- (110)-oriented zincblende indium antimonide surface, 9.4 Å slab: DFT-PBE electron affinity 3.86 eV; vs measured: electron affinity 4.59 eV (single crystal, (110) face, photoelectric threshold minus gap)